TiAl3 (I4/mmm), (118) surface, ending in TiAl3 over TiAl3 | DFT (r2SCAN) | mean of the two principal surface stresses (tension positive) 1.9 N/m
RhF3 (R-3c), interstitial Cu | r2SCAN with HSE06 band edges (remark: further charges may be stable) | number of unpaired electrons in the +1 charge state 0.00 | number of unpaired electrons in the 0 charge state 1
InCdPS (R3m), hole trapped by its own lattice distortion | r2SCAN+rVV10 (remark: no self-trapped carrier was found) | trapping energy 0.00 eV
ScGa7N8 (Cm), (001) surface, ending in ScGaN2 over Ga2N2, from the bulk band edges | DFT (r2SCAN) | conduction band minimum below the vacuum level 1.84 eV